Simulation summary

Task: estimate the r2SCAN on r2SCAN+rVV10 geometries result for an N atom (in C8H24N4Ta; bonded to 2 C and Ta; N-C 1.45 Å, N-Ta 1.97 Å; one of 3 alike) of the adsorbed product of the step Ge-H* + Ta(NMe2)5 → Ge-Ta(NMe2)4* + HNMe2 on H-terminated Ge(100)-(2×1) (one H per dimer atom) (adsorbate coverage of 0.78 per nm²) (remark: the product may have lower forms).
Answer: Q<sub>Bader</sub> of N (ground state) -1.29 e, atoms-in-molecules (AIM) charge on N with the core vacancy present and its charge counted -1.20 e, increase in the adsorbate's Bader electron population with the core hole (an overestimate of the charge transfer) 0.18 and spread of initial-state N 1s binding-energy shifts over like sites (maximum minus minimum) 0.22 eV

Q: What does r2SCAN on r2SCAN+rVV10 geometries give for a surface N atom (bonded to 3 Ga, and to Mo of the adsorbate; 0.1 Å above the adsorbate-free surface's top heavy atom) beside intact adsorbed MoF6 on bare, unpassivated (10-10) GaN (adsorbate coverage of 1.01 per nm²) (remark: less sure, as electrons probably drifted into a level that the hole pulls down)?
A: The atoms-in-molecules (AIM) charge on N with the core vacancy present and its charge counted is -1.23 e.

Q: What does r2SCAN on r2SCAN+rVV10 geometries give for an N atom (in Cl3H5HfN3Ti; bonded to H, Ti and Hf) of the adsorbed product of the step Hf-N-H* + TiCl4 → Hf-N-TiCl3* + HCl (earlier: HfCl4 binds at N-H and loses Cl as HCl, then NH3 replaces the grafted group's Cl with NH2, releasing HCl (three times)) on β-Si<sub>3</sub>N<sub>4</sub>(0001) surface with 6.0 NH<sub>2</sub> and 6.0 NH groups per nm² (adsorbate coverage of 0.67 per nm²) (remark: the product may have lower forms)?
A: The Q<sub>Bader</sub> of N (ground state) is -1.39 e, the atoms-in-molecules (AIM) charge on N with the core vacancy present and its charge counted is -1.26 e and the increase in the adsorbate's Bader electron population with the core hole (an overestimate of the charge transfer) is 0.20.